Simulation summary

crystal, space group, system, functional, remark, relative energy taking the Pmm2 atomic ordering with 17% unlike-species pairs as zero [meV per atom]
TaMoN2, Pmm2, Pmm2 order with 50% unlike pairs, LDA, doubtful: it includes the strain energy of another functional's geometry, -8.802